DFT results

HSE06 hybrid DFT gives P substituting for N (next to 1 Al, 2 Ga and 1 Sc) in ScGa2AlN4 [Amm2] (1 in 16) a calculated largest eigenvalue gap in the neighborhood of the Fermi level of 2.856 eV and a calculated electronic gap between occupied and empty levels of 2.856 eV.
HSE06 hybrid DFT predicts that a germanium substitutional on gallium (GeGa) (site 1 of 6) in Ga6PAs4Sb [Cm, No. 8] (1 in 18) has a calculated largest eigenvalue gap in the neighborhood of the Fermi level of 0.818 eV and a calculated electronic gap between occupied and empty levels of 0.000 eV.
RS-DDH predicts that a neutral Ag-on-Zr antisite in CsRbAg2ZrTe4 [P2] (36-atom cell) has a calculated largest eigenvalue gap in the neighborhood of the Fermi level of 1.680 eV, a total spin magnetic moment of the cell of 3 μB and a maximum spin magnetic moment on a single atom of 0.388 μB.
HSE06 hybrid DFT gives GaAs a calculated largest eigenvalue gap in the neighborhood of the Fermi level of 1.373 eV and a calculated electronic gap between occupied and empty levels of 1.373 eV. Experiment gives it a band gap of 1.43 eV (bulk).
HSE06 hybrid DFT gives an erbium substitutional on molybdenum (ErMo) in scheelite-type BaMoO4 (1 in 4) (remark: doubtful) a calculated largest eigenvalue gap in the neighborhood of the Fermi level of 2.191 eV. In the lab, undoped BaMoO4 (scheelite, I41/a) shows an optical gap of 4.5 eV (powder, ball-milled 5 h at 500 rpm, crystallite size 24 nm, UV-Vis absorption).
r²SCAN+rVV10 gives Sr3Ga3Ge2TaO14 [P321, No. 150] a calculated largest eigenvalue gap in the neighborhood of the Fermi level of 4.282 eV and a calculated electronic gap between occupied and empty levels of 4.282 eV.
HSE06 hybrid DFT predicts that a neutral H vacancy (site 2 of 2) in Cs2PtH4 [P42/mnm] (28-atom cell) has a calculated largest eigenvalue gap in the neighborhood of the Fermi level of 1.773 eV, a calculated electronic gap between occupied and empty levels of 1.470 eV, a total spin magnetic moment of the cell of 1 μB and a maximum spin magnetic moment on a single atom of 0.314 μB.
rev-vdW-DF2 gives a lead substitutional on silicon (PbSi) in orthorhombic SiS2 [Ibam, No. 72] (25% Pb) (remark: doubtful) a calculated largest eigenvalue gap in the neighborhood of the Fermi level of 1.592 eV.
SG4 gives a sheet of Ge2PtS2Te2 a calculated largest eigenvalue gap in the neighborhood of the Fermi level of 0.881 eV and a calculated electronic gap between occupied and empty levels of 0.881 eV.
HSE06 hybrid DFT predicts that neutral antisite indium on the gallium sublattice (InGa) in In2GaAlAs4 [P3m1, No. 156] (32-atom cell) has a calculated largest eigenvalue gap in the neighborhood of the Fermi level of 0.888 eV and a calculated electronic gap between occupied and empty levels of 0.888 eV.
DSH predicts that HgMnO3 [R-3] has a calculated largest eigenvalue gap in the neighborhood of the Fermi level of 2.605 eV, a calculated electronic gap between occupied and empty levels of 2.605 eV and a maximum spin magnetic moment on a single atom of 3.254 μB.
HSE06 hybrid DFT gives a neutral nitrogen self-interstitial (N(i)) in ordered In0.375Ga0.625N [Pm, No. 6] (32-atom cell) a calculated largest eigenvalue gap in the neighborhood of the Fermi level of 1.272 eV, a calculated electronic gap between occupied and empty levels of 1.272 eV, a total spin magnetic moment of the cell of 1 μB and a maximum spin magnetic moment on a single atom of 0.256 μB.
evGW0@r²SCAN gives Ba3OS2 [P-3m1, No. 164] a calculated largest eigenvalue gap in the neighborhood of the Fermi level of 3.408 eV and a calculated electronic gap between occupied and empty levels of 3.408 eV.
DFT (PBEsol) gives neutral antisite cadmium on the zinc sublattice (CdZn) (site 1 of 4) in ordered Cd0.375Zn0.625Te [Pmm2, No. 25] (32-atom cell) a calculated largest eigenvalue gap in the neighborhood of the Fermi level of 0.894 eV and a calculated electronic gap between occupied and empty levels of 0.894 eV.
HISS gives a strontium substitutional on rubidium (SrRb) (7-fold site) in Rb2LiAsO4 [P21, No. 4] (1 in 8) a calculated largest eigenvalue gap in the neighborhood of the Fermi level of 2.465 eV, a calculated electronic gap between occupied and empty levels of 2.387 eV, a total spin magnetic moment of the cell of 1 μB and a maximum spin magnetic moment on a single atom of 0.244 μB.
HSE06 hybrid DFT predicts that a neutral Sr interstitial in SrAlNbO5 [C2/c] (32-atom cell) has a calculated largest eigenvalue gap in the neighborhood of the Fermi level of 3.562 eV and a calculated electronic gap between occupied and empty levels of 1.607 eV.